Q: What does r²SCAN on HSE06 geometries give for the Ge_{Si}–Zr_{Si} center in alpha-quartz silica (charge -1, spin 1/2, about C1 symmetry, nucleus: O with 1 Ge at 1.80 Å and 1 Zr at 1.92 Å, 1.8 Å from the atom with the most spin) (remark: a lower, rearranged state exists; in a test radical the isotropic part was over 25% off the all-electron value)?
A: The ¹⁷O hyperfine coupling (Axx + Ayy + Azz)/3 is -11.4 MHz and the electron–nuclear dipolar coupling constant T for ¹⁷O (A∥ = A_iso + 2T) is -4.29 MHz.

Q: What does PBEsol on HSE06 geometries give for Al on Zr's site next to interstitial H in monoclinic ZrO2 (P21/c) (charge +1, spin 1/2, about C1 symmetry, nucleus: O with 1 Al at 1.98 Å and 3 Zr at 2.22 to 2.70 Å, 2.47 Å from the atom with the most spin) (remark: a lower, rearranged state exists)?
A: The ¹⁷O hyperfine coupling (Axx + Ayy + Azz)/3 is -14.3 MHz, the electron–nuclear dipolar coupling constant T for ¹⁷O (A∥ = A_iso + 2T) is -23.7 MHz and the site spin magnetisation (Voronoi-cell integration) is 0.156 electrons.

Q: What does DD-PBE0 on HSE06 geometries give for the V_{O}–V_{O} center in θ-alumina (charge +1, spin 1/2, on the O site with 3 Al at a mean 1.83 Å and the O site with 3 Al at a mean 1.79 Å, about C1 symmetry, nucleus: O with 3 Al at 1.76 to 1.88 Å, 1.78 Å from the atom with the most spin) (remark: this charge is never the stable one)?
A: The ¹⁷O hyperfine coupling (Axx + Ayy + Azz)/3 is -12.9 MHz, the electron–nuclear dipolar coupling constant T for ¹⁷O (A∥ = A_iso + 2T) is -4.21 MHz, the oxygen-17 quadrupole coupling constant (QCC) is 4.18 MHz and the site spin magnetisation (Voronoi-cell integration) is 0.028 electrons.

Task: estimate the HSE06 result for the Sr_{Hf}–Hᵢ center in ferroelectric orthorhombic hafnium oxide (charge 0, spin 1/2, about C1 symmetry, nucleus: O with 1 O at 2.06 Å and 4 Hf at 2.18 to 2.32 Å, 2.06 Å from the atom with the most spin) (remark: this charge is never the stable one; the electron may be partly the host's own).
Answer: ¹⁷O hyperfine coupling (Axx + Ayy + Azz)/3 -79.3 MHz, electron–nuclear dipolar coupling constant T for ¹⁷O (A∥ = A_iso + 2T) -59.5 MHz, oxygen-17 quadrupole coupling constant (QCC) -5.51 MHz, EFG asymmetry parameter η 0.30, site spin magnetisation (Voronoi-cell integration) 0.359 electrons and s-orbital spin population in the atom's PAW sphere 0.012 electrons

Q: What does r²SCAN on HSE06 geometries give for B on Si's site next to a vacancy of O in HfSiO4 (I41/amd) (charge +2, spin 1/2, about Cs symmetry, nucleus: O with 1 B at 1.34 Å and 2 Hf at 2.19 to 2.31 Å, 2.39 Å from the atom with the most spin, mean of 2 alike) (remark: in a test radical the isotropic part was over 25% off the all-electron value)?
A: The ¹⁷O hyperfine coupling (Axx + Ayy + Azz)/3 is -8.93 MHz and the electron–nuclear dipolar coupling constant T for ¹⁷O (A∥ = A_iso + 2T) is -14.7 MHz.

Q: What does PBEsol on HSE06 geometries give for the point defect Ag_{Ti} in rutile (titanium dioxide) (charge -2, spin 1/2, about C2h symmetry, nucleus: O with 2 Ti at 1.87 to 1.92 Å and 1 Ag at 2.10 Å, 2.1 Å from the atom with the most spin, mean of 2 alike)?
A: The ¹⁷O hyperfine coupling (Axx + Ayy + Azz)/3 is -39.7 MHz, the electron–nuclear dipolar coupling constant T for ¹⁷O (A∥ = A_iso + 2T) is -21.5 MHz, the oxygen-17 quadrupole coupling constant (QCC) is -4.05 MHz and the site spin magnetisation (Voronoi-cell integration) is 0.140 electrons.

Q: What does DD-PBE0 on HSE06 geometries give for the Sc_{Mg}–Ti_{Mg} center in cubic MgO (magnesium oxide) (Fm-3m, cubic) (charge 0, spin 3/2, about C2v symmetry, nucleus: O with 5 Mg at 2.07 to 2.11 Å and 1 Ti at 2.23 Å, 2.23 Å from the atom with the most spin, mean of 2 alike)?
A: The ¹⁷O hyperfine coupling (Axx + Ayy + Azz)/3 is 0.80 MHz, the electron–nuclear dipolar coupling constant T for ¹⁷O (A∥ = A_iso + 2T) is 0.53 MHz, the oxygen-17 quadrupole coupling constant (QCC) is -0.19 MHz and the site spin magnetisation (Voronoi-cell integration) is 0.035 electrons.

Q: What does r²SCAN on HSE06 geometries give for the point defect Ni_{La} in hexagonal lanthanum oxide (P-3m1, trigonal) (charge +1, spin 2, about Cs symmetry, nucleus: O with 5 La at 2.67 to 2.81 Å and 4 O at 2.96 to 3.03 Å, 3.34 Å from the atom with the most spin) (remark: a lower, rearranged state exists; in a test radical the isotropic part was over 25% off the all-electron value)?
A: The ¹⁷O hyperfine coupling (Axx + Ayy + Azz)/3 is -20.5 MHz and the electron–nuclear dipolar coupling constant T for ¹⁷O (A∥ = A_iso + 2T) is -27.3 MHz.

Q: What does DD-PBE0 on HSE06 geometries give for the F_{O}–La_{Hf} center in ordered Hf₀.₅Zr₀.₅O₂ (Pc, monoclinic) (polar orthorhombic phase, Hf and Zr in alternate (001) planes, charge -1, spin 1/2, on the O site with 1 Hf and 2 Zr at a mean 2.11 Å, about C1 symmetry, nucleus: O with 2 Zr at 2.06 to 2.23 Å, 1 Hf at 2.15 Å and 1 La at 2.82 Å, 2.23 Å from the atom with the most spin)?
A: The ¹⁷O hyperfine coupling (Axx + Ayy + Azz)/3 is -4.37 MHz, the electron–nuclear dipolar coupling constant T for ¹⁷O (A∥ = A_iso + 2T) is -4.66 MHz, the oxygen-17 quadrupole coupling constant (QCC) is 1.23 MHz and the site spin magnetisation (Voronoi-cell integration) is 0.060 electrons.

Q: What does DD-PBE0 on HSE06 geometries give for the Cu_{Zn}–S_{O} center in B4 zinc oxide (charge 0, spin 1/2, about Cs symmetry, nucleus: O with 4 Zn at 1.96 to 1.98 Å, 5.33 Å from the atom with the most spin, mean of 2 alike)?
A: The ¹⁷O hyperfine coupling (Axx + Ayy + Azz)/3 is -2.83 MHz, the electron–nuclear dipolar coupling constant T for ¹⁷O (A∥ = A_iso + 2T) is -0.73 MHz, the oxygen-17 quadrupole coupling constant (QCC) is 0.73 MHz and the site spin magnetisation (Voronoi-cell integration) is 0.004 electrons.

Task: estimate the r²SCAN on HSE06 geometries result for Pd on Ga's site in β-Ga2O3 (C2/m) (charge -1, spin 1, on the Ga site with 6 O at a mean 2.00 Å, about Cs symmetry, nucleus: O with 3 Ga at 1.84 to 2.03 Å and 1 Pd at 2.17 Å, 2.17 Å from the atom with the most spin, mean of 3 alike) (remark: in a test radical the isotropic part was over 25% off the all-electron value).
Answer: ¹⁷O hyperfine coupling (Axx + Ayy + Azz)/3 -33.9 MHz and electron–nuclear dipolar coupling constant T for ¹⁷O (A∥ = A_iso + 2T) -7.91 MHz

Task: estimate the DD-PBE0 on HSE06 geometries result for the point defect Os_{Ge} in argutite (germanium dioxide) (charge 0, spin 1, about D2h symmetry, nucleus: O with 3 Ge at 1.86 to 1.93 Å, 3.47 Å from the atom with the most spin, mean of 4 alike).
Answer: ¹⁷O hyperfine coupling (Axx + Ayy + Azz)/3 -1.39 MHz, electron–nuclear dipolar coupling constant T for ¹⁷O (A∥ = A_iso + 2T) -0.30 MHz, oxygen-17 quadrupole coupling constant (QCC) 8.00 MHz and site spin magnetisation (Voronoi-cell integration) 0.001 electrons